ferroelectric Pca2_1 Hf0.5Zr0.5O2(001) film sandwiched between Ti-terminated TiN(111) electrodes under short-circuit conditions, 8 cation planes thick, ordered alloy, rock-salt TiN strained to fit the film, abrupt single-domain model, polarization counted from cubic fluorite, with Ti in place of all the outermost cations at its top interface, polarized toward the top interface, at the interface that the polarization points away from / r2SCAN+rVV10 (remark: not checked against measurements; the film became distorted at an interface) / areal density of contacts between hafnium in the film and titanium in the electrode 12.6 per nm² / d_min(Hf_film–Ti_electrode) 2.93 Å / average contact length d_avg from hafnium in the film to titanium in the electrode 3.40 Å